When tetragonal Sc₅Mo₂ (#139) is calculated with DFT (PBEsol), the K_0 is 78 GPa. When monoclinic Ag₂BeSnSeS₃ (#8) is calculated with r²SCAN+rVV10, the K_0 is 66 GPa.